Computed values

## MoZnAl<sub>2</sub> (#139)
SevenNet-l3i5 (machine-learned potential) results
remark: without LO-TO splitting
highest optical phonon frequency at Γ: 320 cm-1

## VFe<sub>4</sub>AlSi<sub>2</sub> (#166), biaxially strained by -0.75% in the (10-10) plane
HSE06 results
remark: without LO-TO splitting
highest optical phonon frequency at Γ: 416 cm-1